Calculated properties

- intermetallic Ba2CaBi2 (space group Cmc21, No. 36), barium-on-calcium antisite defect, under the most favorable growth conditions for the defect: r²SCAN+rVV10 with HSE06 band edges energy of formation for net charge 0 with the electron chemical potential at the VBM 0.67 eV
- Lu2O3 (space group Ia-3), Lu migration by the vacancy mechanism, charge: 3, path: the easiest: r²SCAN on a learned potential's paths migration barrier 2.46 eV
- intermetallic CaPtGa2 (space group Cmcm, No. 63), neutral calcium vacancy, Ca-rich: r²SCAN energy of formation with atoms fixed at their unrelaxed positions 3.04 eV, ΔM_net 0.0 μ_B
- lithium scandate (LiScO2) (space group I41/amd, No. 141), lithium self-interstitial: r²SCAN with HSE06 band edges (remark: further charges may be stable) photoluminescence linewidth at room temperature for recombination of a valence-band hole with the defect in charge state 0 0.65 eV
- lanthanum copper oxyselenide (LaCuOSe) (space group P4/nmm, No. 129), (102)-oriented surface, CuO termination above Se: r²SCAN occupied surface-state energy referenced to the valence band top 0.27 eV, azimuthally averaged tensile surface stress 1.2 N/m
- BVO (BiVO4) (space group Pbcn, No. 60), hydrogen in an interstitial position: r²SCAN with HSE06 band edges E_ZPL (hole capture, initial charge 0) 2.63 eV, E_rel (h⁺ capture at q = 0) 0.90 eV, mean phonon energy Eph for capture of a hole by the 0 charge state 72 meV, lower-bound Huang-Rhys factor for capture of a hole by the defect with charge 0 12.6, classical activation barrier to radiationless hole capture at a centre of charge 0 0.82 eV, emission peak energy for radiative hole capture in charge state 0 1.72 eV
- MgNi3B2 (magnesium nickel boride) (space group P6422, No. 181), interchange of one Mg atom and one Ni atom, charge: 0: r²SCAN formation energy of a pair of neighbouring anti-site defects 2.33 eV
- BeSnAsP (space group I212121), neutral Sn vacancy, Sn-rich: r²SCAN (remark: ends as As on Sn's site beside a vacancy of As) ΔM_net 0.0 μ_B
- BeAl2SiN4 (space group I-42m, No. 121), nitrogen vacancy: DD-RSH-CAM (3+/2+) level relative to the valence band maximum 1.43 eV, (3+/2+) level's depth below the conduction band minimum 4.23 eV, (2+/+) level relative to the valence band maximum 1.58 eV, (2+/+) level's depth below the conduction band minimum 4.08 eV, (+/0) level relative to the valence band maximum 4.80 eV, (+/0) level's depth below the conduction band minimum 0.86 eV
- 3R-tungsten diselenide, selenium-on-tungsten antisite defect: r²SCAN+rVV10 with HSE06 band edges no-phonon line energy for electron trapping by the defect in charge state 0 0.79 eV, dFC (electron capture, initial charge state 0) 0.04 eV, PL peak position for radiative electron capture by the 0 charge state 0.76 eV, luminescence band width at room temperature for capture of an electron by the defect with charge 0 0.10 eV
- LuAgSn (space group P-62m), (10-10) surface, ending in Ag over LuAgSn: r²SCAN work function 4.36 eV
- Mg2HgZnSe4 (magnesium mercury zinc selenide) (space group I-42m, No. 121), aluminum atom occupying a zinc lattice site, under the most favorable growth conditions for the defect: r²SCAN+rVV10 with HSE06 band edges defect formation enthalpy with the Fermi energy at midgap -0.29 eV